First-principles data

Crystal & Case & Method & Remark & Thermodynamically stable charge state for all Fermi levels in the Si$_{0.5}$Ge$_{0.5}$ gap [e] \\
\hline
O vacancy near the interface of SiO$_{2}$ on a Si$_{0.5}$Ge$_{0.5}$(001) layer strained to the Si lattice & d$_{int}$ = 0.3 Å (in Si$_{0.5}$Ge$_{0.5}$, from interface #1) & TASK & one site in one model; shallow levels aren't counted & 0.00 \\
Si dangling bond (backed by two Si and one Ge) with added F near the interface of HfO2/SiO2 on Si0.5Ge0.5(001) strained to Si & 0.6 Å into Si$_{0.5}$Ge$_{0.5}$ from interface 1 (top (001) face of Si$_{0.5}$Ge$_{0.5}$, in contact with SiO$_{2}$) & HSE06 hybrid DFT & one site in one model; shallow levels aren't counted; a lower structure may be missing & 0.00 \\